Computed values

FeCl2 (space group No. 166), two-dimensional structure, 2L | PBE | work function φ: 5.11 eV
1T-TiSe2, two-dimensional structure, 4L | r2SCAN | work function φ: 5.50 eV
Pd7Ga3 (space group C2/m), (010) surface, 6.2 Å film | PBE | work function φ: 4.64 eV
rock-salt ZrN (space group Fm-3m), (110) surface, 11.2 Å film | LDA | work function φ: 3.19 eV; vs lab value: ZrN (Fm-3m): work function 3.9 eV
Mg5In(10-10) slab (space group No. 189), 4.8 Å slab | PBE | work function φ: 3.57 eV
Mg4AlSb (space group R-3m), (11-20) surface, 9.4 Å film | PBEsol+D3(BJ) | work function φ: 3.69 eV
Ta2GaAl(110) slab (space group No. 47), 7.0 Å slab | PBE | work function φ: 4.41 eV
NaTiWO4, sheet | r2SCAN (remark: doubtful) | work function φ: 6.76 eV
α′-CoFe(110) slab, 7.9 Å slab | LDA | work function φ: 4.97 eV
Ni3In2Bi2 (space group C2/m), (001) surface, 15.7 Å film | PBE | work function φ: 3.89 eV
ScAu2(100) slab (space group No. 139), 3.5 Å slab | PBE | work function φ: 4.05 eV
TaNbN2(11-20) slab (space group No. 187), 4.4 Å slab | PBEsol | work function φ: 4.05 eV